First-principles data

Task: estimate the LAK result for PdTe2 (C2/m).
Answer: density of states within about 0.4 eV of the Fermi level 0.440 states/eV per atom

Task: estimate the r2SCAN result for SrPtAs (P63/mmc).
Answer: density of states within about 0.4 eV of the Fermi level 0.502 states/eV per atom

Q: What does PBE give for a substitutional Se impurity at the Sb site (site 2 of 2) in Ga3AsSb2 (P3m1, #156) (1 out of 8)?
A: The density of states within about 0.4 eV of the Fermi level is 0.125 states/eV per atom.

Q: What does PBE give for V substituting for Nb in TiNbAlC (P-3m1) (25% V)?
A: The density of states within about 0.4 eV of the Fermi level is 0.380 states/eV per atom.

Q: What does LDA give for TiZrCN (R3m, #160)?
A: The density of states within about 0.4 eV of the Fermi level is 0.302 states/eV per atom.

Q: What does optB88-vdW give for Pt4Bi3Sb5 (R3, #146)?
A: The density of states within about 0.4 eV of the Fermi level is 0.273 states/eV per atom.

Task: estimate the PBE result for a neutral missing C atom (next to 3 Si and 1 V) in VWSi2C4 (P3m1, #156) (32-atom host supercell).
Answer: density of states within about 0.4 eV of the Fermi level 0.481 states/eV per atom

Q: What does r2SCAN give for Mg3Cd4 (C2/m, #12)?
A: The density of states within about 0.4 eV of the Fermi level is 0.339 states/eV per atom.

Task: estimate the LDA result for LuLaB8 (Pmc21, #26).
Answer: density of states within about 0.4 eV of the Fermi level 0.123 states/eV per atom

Q: What does PBE give for a substitutional Si impurity at the As site (site 5 of 5) in Ba7Ga4As9 (Pmmn, #59) (1 out of 18) (remark: doubtful)?
A: The density of states within about 0.4 eV of the Fermi level is 0.163 states/eV per atom.

Task: estimate the PBE result for a substitutional S impurity at the N site in WC-type niobium nitride (1 out of 18).
Answer: density of states within about 0.4 eV of the Fermi level 0.112 states/eV per atom

Task: estimate the GFN1-xTB (tight binding) result for a substitutional Sn impurity at the Ge site (site 2 of 3) in ordered Si2.5Ge1.5C (Cm, #8) (1 out of 9).
Answer: density of states within about 0.4 eV of the Fermi level 0.077 states/eV per atom

Q: What does SCAN give for a neutral missing Ru atom in RuRhAl (I4mm, #107) (27-atom host supercell)?
A: The density of states within about 0.4 eV of the Fermi level is 1.032 states/eV per atom.

Task: estimate the PBE result for Sn substituting for Si (next to 2 Pd, 4 Pt and 2 Si) in PtPdSi2 (Pmc21) (under +2.4% of biaxial strain in the (010) plane (on the ordered crystal's own axes), 25% Sn).
Answer: density of states within about 0.4 eV of the Fermi level 0.282 states/eV per atom

Q: What does r2SCAN give for a substitutional Hg impurity at the Al site in MgAlB4 (Immm, #71) (1 out of 4)?
A: The density of states within about 0.4 eV of the Fermi level is 0.158 states/eV per atom.

Q: What does LDA give for a neutral missing W atom (site 1 of 2) in ordered W0.5Mo0.5N (P3m1, #156) (32-atom host supercell)?
A: The density of states within about 0.4 eV of the Fermi level is 0.373 states/eV per atom.

Task: estimate the r2SCAN+rVV10 result for Nb3W2C2N3 (P3m1, #156).
Answer: density of states within about 0.4 eV of the Fermi level 0.141 states/eV per atom

Q: What does r2SCAN+D3(BJ)-ATM give for a substitutional La impurity at the Th site in ThCu2Si2 (I4/mmm, #139) (1 out of 5)?
A: The density of states within about 0.4 eV of the Fermi level is 0.246 states/eV per atom.

Task: estimate the PBE result for TiGeSi (C2/c, #15).
Answer: density of states within about 0.4 eV of the Fermi level 0.373 states/eV per atom

Task: estimate the RPBE result for ordered Nb0.5Ta0.5Mo (I4/mmm, #139) (biaxially strained by -3% in the (001) plane).
Answer: density of states within about 0.4 eV of the Fermi level 0.624 states/eV per atom

Task: estimate the PBEsol result for Ge substituting for As (site 2 of 3) in Ga4NAs3 (Cm) (16.7% Ge).
Answer: density of states within about 0.4 eV of the Fermi level 0.153 states/eV per atom

Task: estimate the LDA result for a neutral Nb-on-Ta antisite (3-fold site) in Ta2NbN3 (P-6, #174) (36-atom host supercell).
Answer: density of states within about 0.4 eV of the Fermi level 0.127 states/eV per atom

Q: What does WC give for a neutral missing Se atom (site 4 of 4) in ordered Ta0.25Nb0.75Se2 (P2/m, #10) (24-atom host supercell)?
A: The density of states within about 0.4 eV of the Fermi level is 0.618 states/eV per atom.

Task: estimate the AM05 result for a neutral missing Al atom in lithium aluminide (I41/amd, #141) (32-atom simulation cell, -0.75% equibiaxial strain parallel to (001)) (remark: doubtful: the k-mesh, or the interpolation on it, may be too coarse).
Answer: density of states within about 0.4 eV of the Fermi level 0.192 states/eV per atom

Task: estimate the PBE result for PtNiAl3 (Cm, #8) (biaxially strained by -0.5% in the (11-20) plane).
Answer: density of states within about 0.4 eV of the Fermi level 0.235 states/eV per atom

Q: What does r2SCAN give for a substitutional O impurity at the N site (next to 4 Hf and 2 Ti) in HfTiN (Cmmm, #65) (1 out of 8)?
A: The density of states within about 0.4 eV of the Fermi level is 0.441 states/eV per atom.

Task: estimate the rev-vdW-DF2 result for N substituting for O in cubic perovskite BaMoO3 (Pm-3m) (8.33% N).
Answer: density of states within about 0.4 eV of the Fermi level 0.352 states/eV per atom

Task: estimate the PBEsol result for SnGe6C (P3m1, #156).
Answer: density of states within about 0.4 eV of the Fermi level 0.083 states/eV per atom

Task: estimate the PBE result for ordered HfTa1.5Nb1.5C4 (Cm, #8).
Answer: density of states within about 0.4 eV of the Fermi level 0.320 states/eV per atom

Q: What does PBEsol give for Y3ThN4 (Pm-3m)?
A: The density of states within about 0.4 eV of the Fermi level is 0.177 states/eV per atom, the shear modulus (Hill average) is 112.7 GPa, the Young's modulus (Hill average) is 279.3 GPa, the highest zone-centre vibration of the computed cell is 400.9 cm⁻¹, the energy of mixing from ThN and YN in the Fm-3m structure is 1.133 meV/atom and the Poisson's ratio (Hill average) is 0.239.

Q: What does rSCAN give for a substitutional Au impurity at the Ag site (9-fold site) in MgYAg (P31m, #157) (1 out of 9)?
A: The density of states within about 0.4 eV of the Fermi level is 0.792 states/eV per atom.

Q: What does PBEsol give for ordered Hf0.5Zr0.5SnSe4 (C2/m, #12)?
A: The density of states within about 0.4 eV of the Fermi level is 0.281 states/eV per atom.